Within r²SCAN+D4, C6H10S (C2/c, no. 15) is found to have a density of 1.16 g/cm^3 and a decomposition energy (negative if stable) of 172 meV per atom.

Within r²SCAN+rVV10, CdZnTeS (R3m, no. 160) is found to have a density of 5.28 g/cm^3, a decomposition energy (negative if stable) of 73 meV per atom and a cohesive energy E_c of 2.82 eV per atom.

Within r2SCAN meta-GGA, Ta4NbRe3 (Pmmm, no. 47) is found to have a density of 17.25 g/cm^3, a decomposition energy (negative if stable) of 24 meV per atom, a cohesive energy E_c of 8.01 eV per atom and a DOS at the Fermi level of 0.38 per eV per atom.

LiTlS (P4/nmm, no. 129) was studied in r2SCAN meta-GGA, where its density equals 6.06 g/cm^3, its decomposition energy (negative if stable) equals 35 meV per atom and its cohesive energy E_c equals 3.13 eV per atom.

When Fe(OH)2 (P-3m1) is measured, the density is 3.4 g/cm³ (C6 type). brucite-type Fe(OH)2 was studied in r²SCAN+U+rVV10, where its density equals 3.62 g/cm^3 and its decomposition energy (negative if stable) equals -21 meV per atom.

In the lab, Co2SiO4 (Imma) shows a density of 5.044 g/cm³ (β, wadsleyite type, X-ray density). Co2SiO4 (Imma, no. 74) was studied in r²SCAN+U, where its density equals 5.03 g/cm^3 and its decomposition energy (negative if stable) equals 23 meV per atom.

Y2ZnSi3 (Fddd, no. 70) was studied in r2SCAN meta-GGA, where its density equals 4.78 g/cm^3, its decomposition energy (negative if stable) equals 21 meV per atom, its cohesive energy E_c equals 4.65 eV per atom and its DOS at the Fermi level equals 0.21 per eV per atom.

NiTiTeO6 (R3, no. 146) was studied in r²SCAN+U, where its density equals 5.44 g/cm^3 and its decomposition energy (negative if stable) equals 72 meV per atom.

MgSbF5 (P21/c, no. 14) was studied in r2SCAN meta-GGA, where its density equals 4.17 g/cm^3, its decomposition energy (negative if stable) equals 39 meV per atom and its cohesive energy E_c equals 4.26 eV per atom.

Within r2SCAN meta-GGA, ScSe5 (P-1, no. 2) is found to have a density of 4.29 g/cm^3, a decomposition energy (negative if stable) of 120 meV per atom and a cohesive energy E_c of 3.48 eV per atom.

When ScS (Fm-3m) is measured, the density is 3.66 g/cm³ (NaCl type, 298 K). Within DFT-LDA, B1 ScS is found to have a density of 3.86 g/cm^3, a decomposition energy (negative if stable) of 19 meV per atom and a DOS at the Fermi level of 0.49 per eV per atom.

Ag2PbP2O7 (P-1) was studied in r2SCAN meta-GGA, where its density equals 5.93 g/cm^3, its decomposition energy (negative if stable) equals 4 meV per atom and its cohesive energy E_c equals 4.68 eV per atom.

L10 FePd (P4/mmm) was studied in r2SCAN meta-GGA, where its density equals 9.84 g/cm^3, its decomposition energy (negative if stable) equals 8 meV per atom, its cohesive energy E_c equals 4.50 eV per atom and its DOS at the Fermi level equals 0.61 per eV per atom.

In experiments on BaS (Fm-3m), the density is 4.25 g/cm³ (given as specific gravity) and the cohesive energy is 918 kJ/mol (heats of formation). Within r²SCAN+rVV10, rocksalt BaS (Fm-3m, no. 225) is found to have a density of 4.31 g/cm^3, a decomposition energy (negative if stable) of -327 meV per atom and a cohesive energy E_c of 5.10 eV per atom.

Experimentally, AcOF (CaF2 type, Fm-3m) has a density of 8.28 g/cm³ (X-ray density from lattice constants, X-ray diffraction). AcOF (F-43m, no. 216) was studied in r²SCAN+rVV10, where its density equals 8.34 g/cm^3, its decomposition energy (negative if stable) equals 36 meV per atom and its cohesive energy E_c equals 6.67 eV per atom.

Within r2SCAN meta-GGA, Ba3Co10O17 (R-3m) is found to have a density of 6.37 g/cm^3, a decomposition energy (negative if stable) of 28 meV per atom, a cohesive energy E_c of 5.04 eV per atom and a DOS at the Fermi level of 0.50 per eV per atom.